formula, space group, method, remark, net magnetization [μ_B/atom]
LuBS3, Pna2_1, GGA-PBE, -, 0.0
MnO, Pbca, r²SCAN, -, 0.0
Ra2CoPoO6, Fm-3m, r²SCAN+U, the magnetic order is undecided, 0.0
ThMnSi3, I4mm, GGA-PBE, -, 0.0
Co2Rh4ZnGa, R-3m, r²SCAN, -, 0.9
LaNiSn, C2/m, r²SCAN, -, 0.0
K2MnIrO6, R3, r²SCAN, -, 0.0
Lu2ZrO4(SeO4), I-4, r²SCAN, -, 0.0
Hf3As4P2S6, C2/m, r²SCAN+rVV10, -, 0.0
CoAl3, P4_2/mnm, GGA-PBE, -, 0.0
Rb3WN3, C2/m, GGA-PBE, -, 0.0
BaSiO2(OH)2, Fdd2, GGA-PBE, -, 0.0
TlTaO3, Fd-3m, r²SCAN, -, 0.0
GeReF8, P4/mmm, r²SCAN+rVV10, -, 0.0
CsAlF4, I4_1/amd, HSE06, -, 0.0
Mg2TiNbSn2, P-4m2, r²SCAN, -, 0.0